| crystal | system | theory | remark | result |
|---|---|---|---|---|
| wurtzite CdS (P63mc) with Al on 1.39% of the Cd sites (2.8×10²⁰ cm⁻³) | periodic array of neutral dopants, at the undoped r2SCAN+rVV10 lattice, no spin-orbit coupling | r²SCAN | not checked against measurements | Fermi level above the conduction band edge (undoped host with as many electrons in rigid bands) 0.679 eV; density of states at the Fermi level (undoped host with as many electrons in rigid bands) 8.2e+20 per eV per cm³ |
| bare α-Al2O3(0001) | etch step CF3I(g) → CF3 (on 1 O) + I (on 1 Al), with the surface's O-Al and O-Al formed (CF3I breaking its C-I bond), 1.37 nm² cell | HSE06-D3(BJ)//r²SCAN+rVV10 | not checked against measurements; the saddle may be that of another motion | activation barrier (from the adsorbed state) 2.09 eV; transition-state energy (relative to the separated reactants) 1.36 eV; reverse barrier 3.10 eV |